Relaxed structures from a DFT study of Mg on Si's site at the C core of the 30° Shockley partial in SiC (F-43m)

They can include metastable forms and reference structures, such as a clean host or a free molecule. Learned potentials proposed many of the starting structures, and made any amorphous part.

The defect in the dipole's cell (C288MgSi287), relaxed in r2SCAN:
576
Lattice="16.4965 -15.1155 0.7512 15.6266 15.1155 -0.6638 0 0 12.3218" pbc="T T T"
C 9.597 7.227 -0.271
Si 20.335 5.351 -0.167
C 20.33 7.226 -0.178
Si 11.398 7.847 -0.188
Mg 16.748 7.86 -0.159
Si 22.093 7.861 -0.234
C 11.419 9.75 -0.171
C 16.853 2.193 -0.053
Si 13.26 2.813 -0.092
Si 18.614 2.83 -0.08
C 13.198 4.676 -0.141
C 18.575 4.706 -0.128
Si 14.972 5.344 -0.125
C 14.809 7.154 -0.121
C 16.78 9.923 -0.081
Si 13.226 10.365 -0.108
Si 18.533 10.387 -0.123
C 18.59 12.28 -0.072
Si 11.663 0.294 0.041
Si 16.935 0.312 0.034
C 13.265 12.267 -0.043
Si 15.07 12.904 -0.021
C 9.972 -0.369 0.116
Si 9.987 -2.255 0.229
Si 20.63 -2.194 0.186
C 22.518 -5.336 0.321
C 24.32 -2.764 0.339
Si 8.252 -4.815 0.364
Si 24.314 -4.691 0.392
C 8.274 -2.996 0.36
C 6.466 -5.392 0.451
Si 4.712 -2.22 0.547
Si 26.15 -2.179 0.647
C 4.74 -0.325 0.658
Si 3.048 0.322 0.742
C 31.675 -0.31 0.836
C 26.296 -0.283 0.937
Si 29.925 0.323 0.888
C 3.235 2.215 0.912
Si 5.057 2.82 0.973
Si 26.523 2.901 1.134
C 5.095 4.714 1.058
C 26.546 4.768 1.165
Si 6.901 5.316 1.191
Si 8.703 7.867 1.244
C 7.369 -0.503 1.26
C 8.781 2.142 1.318
C 24.751 2.347 1.255
C 10.515 4.697 1.33
Si 22.993 5.392 1.287
C 22.99 7.256 1.291
Si 10.561 2.806 1.384
Si 21.265 2.849 1.407
C 15.898 4.705 1.426
C 21.238 4.728 1.365
Si 12.305 5.333 1.378
Si 17.678 5.307 1.42
C 12.265 7.225 1.383
Si 14.068 7.838 1.389
Si 19.462 7.864 1.376
C 14.102 9.744 1.432
C 19.435 9.739 1.397
Si 15.896 10.395 1.435
C 23.09 -0.312 1.503
C 14.178 2.189 1.474
C 19.517 2.198 1.468
Si 15.947 2.825 1.473
C 15.92 12.294 1.526
Si 17.717 12.901 1.492
C 12.525 -0.328 1.621
C 17.846 -0.321 1.589
Si 9 0.267 1.571
Si 14.28 0.309 1.585
Si 19.597 0.318 1.559
Si 24.727 0.529 1.586
C 17.778 7.143 1.609
C 14.397 -12.897 1.687
Si 16.186 -12.269 1.668
C 16.229 -10.379 1.728
Si 18.017 -9.754 1.741
Si 16.22 -4.719 1.739
C 16.174 -2.835 1.69
Si 12.61 -2.21 1.707
Si 17.942 -2.205 1.688
Si 12.692 -9.732 1.776
C 12.692 -7.854 1.795
C 18.03 -7.863 1.765
Si 14.466 -7.229 1.764
Si 19.818 -7.24 1.801
C 14.447 -5.346 1.753
C 19.81 -5.348 1.783
Si 10.889 -4.733 1.815
Si 21.597 -4.718 1.832
C 10.857 -2.853 1.781
C 21.558 -2.826 1.768
Si 7.36 -2.303 1.841
Si 23.334 -2.166 1.793
C 23.41 -7.888 1.921
Si 9.139 -7.245 1.893
C 9.128 -5.379 1.907
C 25.217 -5.333 1.967
Si 5.576 -4.759 2.005
C 5.593 -2.888 2.037
Si 27.027 -4.731 2.11
Si 5.797 0.276 2.114
C 27.064 -2.831 2.181
Si 28.887 -2.217 2.257
C 2.187 -0.316 2.276
Si 0.44 0.319 2.323
C 29.028 -0.318 2.407
Si 27.301 0.328 2.492
C 5.987 2.155 2.505
C 27.378 2.228 2.639
Si 25.663 5.39 2.729
Si 7.814 2.743 2.78
Si 23.889 2.951 2.826
C 7.808 4.662 2.768
C 23.881 4.8 2.813
Si 9.601 5.318 2.842
C 9.591 7.226 2.816
C 22.167 2.223 2.945
C 13.217 4.707 2.939
Si 20.345 5.349 2.914
C 14.977 7.226 2.949
C 20.348 7.228 2.919
Si 11.387 7.851 2.897
Si 22.11 7.871 2.852
C 11.415 9.752 2.914
C 11.482 2.183 2.968
C 16.857 2.193 3.028
Si 13.265 2.821 2.991
Si 18.621 2.817 3.007
C 18.586 4.692 2.97
Si 15.002 5.34 2.956
Si 16.751 7.866 2.972
C 16.772 9.751 2.979
Si 13.219 10.368 2.968
Si 18.555 10.367 2.954
C 13.256 12.267 3.044
C 18.599 12.262 3.005
C 15.194 -0.323 3.132
C 20.491 -0.315 3.127
Si 11.585 0.303 3.134
Si 16.946 0.311 3.115
Si 22.223 0.333 3.052
Si 15.055 12.911 3.066
C 17.057 -12.899 3.198
Si 13.531 -12.259 3.247
Si 18.855 -12.274 3.21
C 13.513 -2.84 3.246
Si 15.273 -2.205 3.219
C 9.791 -0.343 3.216
C 13.567 -10.372 3.3
C 18.903 -10.382 3.283
Si 20.7 -9.764 3.339
Si 15.348 -9.746 3.278
C 15.355 -7.859 3.3
Si 11.806 -7.232 3.347
Si 17.136 -7.234 3.301
C 11.788 -5.356 3.34
C 17.121 -5.346 3.289
Si 13.554 -4.721 3.294
Si 18.902 -4.721 3.306
C 18.856 -2.834 3.252
Si 9.945 -2.218 3.314
Si 20.629 -2.2 3.269
C 10.037 -7.864 3.407
C 20.718 -7.866 3.356
Si 22.513 -7.244 3.433
C 22.521 -5.332 3.4
C 24.331 -2.751 3.413
C 6.461 -5.372 3.532
Si 8.22 -4.733 3.451
Si 24.317 -4.684 3.469
C 8.183 -2.817 3.452
Si 4.766 -2.243 3.621
Si 26.181 -2.191 3.723
C 4.945 -0.347 3.714
Si 3.144 0.305 3.805
C 31.652 -0.308 3.931
C 26.421 -0.316 4.033
Si 29.91 0.324 3.979
Si 24.778 0.527 3.963
C 3.258 2.201 3.986
Si 5.072 2.809 4.047
C 5.101 4.708 4.131
Si 26.542 2.908 4.215
C 26.554 4.773 4.246
C 24.786 2.341 4.343
Si 6.903 5.316 4.268
Si 8.7 7.868 4.325
C 8.749 2.126 4.417
C 10.515 4.692 4.412
C 21.242 4.726 4.447
Si 22.996 5.392 4.372
C 12.295 7.223 4.447
C 22.995 7.255 4.376
Si 10.551 2.796 4.472
Si 21.268 2.848 4.486
C 15.904 4.71 4.507
Si 12.31 5.33 4.462
Si 17.677 5.337 4.498
C 17.661 7.221 4.502
Si 14.087 7.85 4.485
Si 19.434 7.851 4.46
C 14.102 9.743 4.511
C 19.428 9.729 4.482
Si 15.89 10.373 4.526
C 23.207 -0.274 4.614
Si 14.285 0.311 4.647
Si 19.597 0.315 4.65
C 14.184 2.195 4.552
C 19.521 2.195 4.553
Si 15.953 2.827 4.554
C 15.931 12.266 4.584
Si 17.721 12.896 4.566
Si 16.182 -12.267 4.749
C 12.534 -0.327 4.669
C 17.846 -0.321 4.677
C 14.393 -12.895 4.768
C 16.228 -10.377 4.81
Si 18.016 -9.75 4.822
C 18.031 -7.86 4.845
Si 14.469 -7.227 4.846
C 14.448 -5.345 4.836
Si 16.221 -4.718 4.822
C 10.858 -2.857 4.836
C 16.175 -2.834 4.774
C 21.577 -2.814 4.847
Si 12.611 -2.211 4.774
Si 17.942 -2.205 4.771
Si 8.928 0.261 4.823
Si 12.698 -9.729 4.857
C 12.696 -7.852 4.877
Si 19.819 -7.237 4.882
C 19.815 -5.343 4.863
Si 10.891 -4.735 4.882
Si 21.604 -4.71 4.911
Si 23.364 -2.149 4.877
C 23.408 -7.888 5.001
Si 9.143 -7.246 4.956
C 9.13 -5.382 4.953
C 25.215 -5.331 5.048
Si 5.572 -4.769 5.099
C 5.577 -2.901 5.149
Si 7.336 -2.297 5.102
Si 27.024 -4.733 5.195
C 27.06 -2.835 5.274
Si 28.881 -2.214 5.345
C 2.199 -0.321 5.32
Si 0.449 0.32 5.382
Si 5.719 0.289 5.366
C 29.01 -0.314 5.51
Si 27.271 0.342 5.578
C 5.954 2.178 5.603
C 7.339 -0.49 5.682
C 27.382 2.232 5.725
C 7.804 4.671 5.849
Si 25.663 5.394 5.806
Si 7.796 2.758 5.872
Si 23.897 2.913 5.888
C 23.89 4.776 5.891
Si 9.604 5.32 5.924
C 9.603 7.229 5.89
Si 22.097 7.86 5.931
C 11.499 2.186 6.046
C 22.17 2.226 6.023
C 13.222 4.711 6.02
C 18.578 4.707 6.034
Si 15.005 5.34 6.042
Si 20.341 5.348 5.992
C 14.982 7.226 6.03
C 20.33 7.223 5.984
Si 11.403 7.85 5.975
Si 16.763 7.853 6.036
C 11.42 9.749 5.992
Si 18.546 10.36 6.04
Si 22.265 0.353 6.113
C 16.856 2.195 6.109
Si 13.273 2.827 6.071
Si 18.618 2.827 6.083
C 16.768 9.74 6.059
Si 13.221 10.367 6.055
C 18.567 12.248 6.089
C 13.265 12.264 6.122
Si 15.069 12.897 6.143
C 15.178 -0.32 6.214
C 20.524 -0.314 6.199
Si 11.668 0.302 6.203
Si 16.938 0.312 6.197
C 17.061 -12.9 6.273
Si 13.535 -12.259 6.331
Si 18.86 -12.275 6.286
C 13.504 -2.835 6.327
C 18.863 -2.831 6.332
Si 15.267 -2.203 6.299
Si 20.639 -2.197 6.345
C 9.975 -0.363 6.276
C 13.569 -10.372 6.382
C 18.905 -10.383 6.358
Si 20.702 -9.768 6.415
Si 15.349 -9.745 6.36
C 15.357 -7.858 6.381
C 20.718 -7.869 6.435
Si 11.804 -7.227 6.428
Si 17.138 -7.233 6.382
C 11.78 -5.349 6.421
C 17.124 -5.345 6.369
Si 13.549 -4.717 6.374
Si 18.905 -4.719 6.386
Si 9.989 -2.251 6.39
C 10.033 -7.852 6.487
Si 22.511 -7.246 6.513
C 22.518 -5.335 6.481
Si 8.254 -4.815 6.526
C 8.274 -2.995 6.52
C 24.321 -2.761 6.499
C 6.466 -5.393 6.612
Si 24.314 -4.69 6.551
Si 4.704 -2.236 6.708
Si 26.152 -2.192 6.8
C 4.734 -0.338 6.818
Si 3.047 0.318 6.903
C 31.68 -0.318 7.003
C 26.311 -0.291 7.084
Si 29.931 0.32 7.051
C 3.235 2.211 7.073
Si 5.057 2.819 7.134
C 5.095 4.713 7.219
Si 26.542 2.905 7.289
C 26.549 4.768 7.325
C 7.368 -0.502 7.42
C 24.767 2.336 7.424
Si 6.901 5.316 7.351
Si 22.997 5.389 7.444
C 23 7.253 7.448
Si 8.703 7.866 7.403
C 8.784 2.144 7.478
Si 10.565 2.81 7.546
C 10.523 4.701 7.49
C 21.243 4.724 7.521
Si 12.314 5.335 7.546
C 12.3 7.226 7.527
C 17.662 7.22 7.544
Si 19.436 7.848 7.537
Si 24.757 0.526 7.61
C 14.181 2.195 7.635
C 19.523 2.189 7.622
Si 15.952 2.828 7.638
Si 21.266 2.849 7.562
C 15.905 4.71 7.589
Si 17.681 5.337 7.576
Si 14.095 7.849 7.577
C 14.104 9.742 7.595
C 19.431 9.73 7.559
Si 15.895 10.365 7.619
C 17.852 -0.321 7.75
C 23.134 -0.301 7.703
Si 9 0.269 7.732
Si 14.28 0.312 7.746
Si 19.605 0.315 7.718
C 15.931 12.262 7.669
Si 17.719 12.893 7.659
C 14.402 -12.899 7.849
Si 16.189 -12.268 7.829
Si 17.944 -2.204 7.848
C 12.526 -0.325 7.781
C 16.23 -10.378 7.89
Si 18.018 -9.753 7.902
Si 12.696 -9.73 7.936
C 18.031 -7.862 7.926
Si 14.468 -7.228 7.925
C 14.448 -5.346 7.913
C 19.812 -5.346 7.944
Si 16.222 -4.718 7.9
C 10.857 -2.852 7.941
C 16.176 -2.834 7.851
C 21.566 -2.822 7.931
Si 12.61 -2.208 7.868
C 12.694 -7.853 7.956
Si 19.819 -7.239 7.963
Si 10.889 -4.732 7.976
Si 21.6 -4.717 7.993
Si 7.358 -2.304 8.002
Si 23.347 -2.177 7.964
C 23.409 -7.887 8.08
Si 9.144 -7.245 8.052
C 9.129 -5.379 8.068
C 25.216 -5.333 8.127
Si 5.574 -4.765 8.17
C 5.59 -2.893 8.197
Si 27.026 -4.733 8.272
C 27.06 -2.832 8.341
Si 5.795 0.272 8.275
Si 28.884 -2.22 8.42
C 2.187 -0.323 8.437
Si 0.442 0.32 8.484
C 29.018 -0.319 8.567
Si 27.3 0.341 8.646
C 5.986 2.153 8.664
C 27.382 2.232 8.8
Si 7.814 2.742 8.941
C 7.808 4.662 8.927
Si 25.664 5.39 8.888
Si 23.878 2.946 8.985
C 23.883 4.791 8.974
Si 9.602 5.317 9.003
C 9.595 7.227 8.965
C 20.36 7.228 9.048
Si 22.107 7.868 9.001
C 11.482 2.183 9.129
C 22.161 2.227 9.107
C 13.218 4.706 9.101
C 18.588 4.68 9.097
Si 15.005 5.34 9.128
Si 20.341 5.351 9.067
C 14.988 7.223 9.115
Si 16.788 7.837 9.118
Si 11.393 7.85 9.051
C 16.778 9.739 9.144
C 11.417 9.753 9.071
Si 13.222 10.365 9.142
Si 18.555 10.362 9.125
Si 22.219 0.348 9.222
C 16.857 2.192 9.187
Si 13.266 2.822 9.155
Si 18.621 2.82 9.153
C 13.256 12.267 9.202
C 18.6 12.261 9.168
Si 15.056 12.907 9.219
C 15.193 -0.323 9.29
C 20.497 -0.315 9.289
Si 11.585 0.303 9.296
Si 16.944 0.312 9.274
C 17.059 -12.899 9.359
Si 13.538 -12.258 9.408
Si 18.857 -12.274 9.371
C 18.903 -10.382 9.443
Si 15.349 -9.745 9.44
C 17.122 -5.346 9.45
C 13.513 -2.841 9.406
C 18.858 -2.833 9.414
Si 15.272 -2.205 9.378
Si 20.632 -2.2 9.431
C 9.791 -0.344 9.377
C 13.568 -10.371 9.461
Si 20.7 -9.764 9.499
C 15.355 -7.858 9.462
C 20.718 -7.866 9.517
Si 11.805 -7.232 9.508
Si 17.136 -7.233 9.463
C 11.788 -5.357 9.501
Si 13.554 -4.721 9.454
Si 18.902 -4.721 9.467
Si 9.945 -2.219 9.474
C 10.037 -7.866 9.567
Si 22.513 -7.245 9.594
C 22.519 -5.334 9.562
Si 8.218 -4.734 9.612
Si 24.316 -4.693 9.633
C 8.182 -2.818 9.612
C 24.326 -2.76 9.579
C 6.461 -5.374 9.692
Si 4.765 -2.244 9.786
Si 26.168 -2.203 9.879
C 4.946 -0.348 9.875
Si 3.145 0.305 9.966
C 31.646 -0.309 10.081
Si 29.905 0.325 10.138
C 3.259 2.201 10.146
C 26.373 -0.311 10.162
Si 5.072 2.81 10.207
Si 24.752 0.527 10.261
C 5.101 4.709 10.291
Si 26.545 2.908 10.374
C 26.549 4.77 10.407
Si 6.903 5.315 10.428
C 24.778 2.333 10.501
Si 22.989 5.394 10.532
C 17.76 7.148 10.502
C 22.991 7.256 10.531
Si 8.704 7.866 10.483
C 8.747 2.123 10.577
Si 10.548 2.792 10.633
C 10.508 4.688 10.572
C 21.235 4.73 10.605
Si 12.303 5.327 10.626
Si 17.688 5.34 10.631
C 12.272 7.221 10.592
Si 19.433 7.837 10.595
C 19.43 9.728 10.645
C 14.182 2.189 10.713
C 19.513 2.198 10.707
Si 15.95 2.832 10.715
Si 21.257 2.854 10.651
C 15.904 4.708 10.669
Si 14.079 7.833 10.667
C 14.107 9.739 10.675
Si 15.904 10.382 10.709
C 15.926 12.289 10.73
Si 17.722 12.901 10.73
C 12.533 -0.331 10.829
C 17.84 -0.321 10.832
C 23.191 -0.279 10.785
Si 14.284 0.309 10.807
Si 19.587 0.319 10.809
C 14.392 -12.896 10.931
Si 16.182 -12.266 10.91
C 16.173 -2.835 10.934
Si 12.61 -2.213 10.934
Si 17.94 -2.204 10.931
C 16.227 -10.377 10.97
Si 18.016 -9.75 10.983
Si 12.696 -9.73 11.019
C 12.693 -7.853 11.039
C 18.03 -7.86 11.006
Si 14.467 -7.228 11.007
Si 19.819 -7.237 11.044
C 14.447 -5.346 10.996
C 19.814 -5.343 11.025
Si 10.889 -4.736 11.043
Si 16.22 -4.719 10.982
C 10.857 -2.859 10.996
C 21.574 -2.813 11.011
Si 23.361 -2.162 11.049
Si 8.927 0.26 10.985
Si 9.139 -7.247 11.116
C 9.129 -5.383 11.114
Si 21.603 -4.712 11.075
C 23.411 -7.889 11.16
C 25.216 -5.333 11.208
Si 5.567 -4.77 11.261
C 5.58 -2.899 11.31
Si 7.336 -2.297 11.262
Si 27.025 -4.732 11.356
C 27.055 -2.827 11.432
Si 28.878 -2.214 11.505
C 2.199 -0.314 11.479
Si 0.448 0.32 11.538
Si 5.721 0.294 11.527
C 28.989 -0.311 11.662
C 7.34 -0.489 11.843
Si 27.247 0.35 11.759
C 5.955 2.181 11.762
C 27.373 2.236 11.886
Si 7.795 2.758 12.032
C 7.802 4.67 12.01
C 23.882 4.779 12.048
Si 25.657 5.392 11.971
Si 23.881 2.916 12.066
Si 9.6 5.319 12.084
C 11.489 2.171 12.206
C 22.156 2.225 12.182
Si 22.241 0.346 12.29
C 17.06 -12.899 12.432
Si 18.86 -12.274 12.446
C 15.176 -0.322 12.374
C 20.5 -0.31 12.352
Si 13.53 -12.259 12.493
C 13.566 -10.373 12.543
C 18.905 -10.383 12.518
Si 15.348 -9.746 12.521
C 15.356 -7.859 12.542
Si 17.136 -7.234 12.544
C 17.122 -5.346 12.53
Si 13.548 -4.719 12.535
Si 18.902 -4.72 12.548
C 13.502 -2.836 12.488
C 18.858 -2.833 12.492
Si 15.265 -2.204 12.46
Si 20.702 -9.769 12.576
C 10.027 -7.853 12.648
C 20.719 -7.869 12.596
Si 11.8 -7.228 12.59
C 11.779 -5.35 12.582
Si 22.513 -7.247 12.674
